Calculated properties

Crystal & Space group & System & Functional & Remark & Result \\
\hline
Pd5AuIn6 & P2/m & - & DFT-LDA & - & density of states within about 0.4 eV of the Fermi energy 0.344 states/eV per atom \\
La₅Rh₂Ge & Fmmm & Sn replacing Ge (Sn(Ge)), substituted fraction x = 1/4 & MS1 & - & density of states within about 0.4 eV of the Fermi energy 0.872 states/eV per atom \\
Hf₂ZrTiTe₈ & - & two-dimensional (2D) nanosheet & DFT-LDA & - & density of states within about 0.4 eV of the Fermi energy 0.384 states/eV per atom \\
Cr4AgZnTe4Se4 & Imm2 & - & r²SCAN+rVV10 & - & density of states within about 0.4 eV of the Fermi energy 0.254 states/eV per atom; spin polarization near the Fermi level 35.00 %; maximum spin magnetic moment on a single atom 3.141 μ_B \\
ZrWO₄ & I4₁/amd & neutral Zr interstitial (Zrᵢ), 24-atom simulation cell & r²SCAN+SOC & doubtful: a label or description may not fit the structure that was computed & density of states within about 0.4 eV of the Fermi energy 0.419 states/eV per atom \\
CaLa₅S₈ & I4̄ & Zr replacing La (Zr(La)) (site 1 of 2), substituted fraction x = 1/10 & GGA-PBEsol & - & density of states within about 0.4 eV of the Fermi energy 0.319 states/eV per atom \\
MnPt₅ & C2/m & - & BLYP & not the ground state & density of states within about 0.4 eV of the Fermi energy 1.115 states/eV per atom; spin polarization near the Fermi level 21.92 %; maximum spin magnetic moment on a single atom 3.691 μ_B \\
Co₂HfSi₂ & I4/mmm & Mg replacing Co (Mg(Co)), substituted fraction x = 1/10 & r²SCAN+rVV10 & - & density of states within about 0.4 eV of the Fermi energy 0.486 states/eV per atom \\
MgRh6SiAs3 & P-6m2 & - & r²SCAN+SOC & - & density of states within about 0.4 eV of the Fermi energy 0.432 states/eV per atom \\
Ca2AuCu & P4/mmm & neutral Ca vacancy, 32-atom cell & HSEsol & - & density of states within about 0.4 eV of the Fermi energy 0.536 states/eV per atom \\
Ag3Cu2 & R-3m & - & vdW-DF3-opt2 & - & density of states within about 0.4 eV of the Fermi energy 0.286 states/eV per atom \\
Co₃Ga₄ & C2/m & - & GGA-PBEsol & - & density of states within about 0.4 eV of the Fermi energy 0.726 states/eV per atom \\
Nb₂Mo₂S₇Se & P3m1 & As replacing S (As(S)) (site 1 of 7), substituted fraction x = 1/21 & rev-vdW-DF2 & - & density of states within about 0.4 eV of the Fermi energy 0.409 states/eV per atom \\
A15 Nb3Ge & Pm-3n & - & r²SCAN+rVV10 & - & density of states within about 0.4 eV of the Fermi energy 1.040 states/eV per atom \\
SrMgGaGe2 & I-4m2 & - & mBEEF & - & density of states within about 0.4 eV of the Fermi energy 0.321 states/eV per atom \\
La₂Rh₃Ge & P6₃/mmc & - & vdW-DF-C09 & - & density of states within about 0.4 eV of the Fermi energy 0.660 states/eV per atom \\